Simulation summary

Calculations on Pd3CuSn2 [Immm] with PBE yield a formation energy from the elements of -0.26 eV atom⁻¹.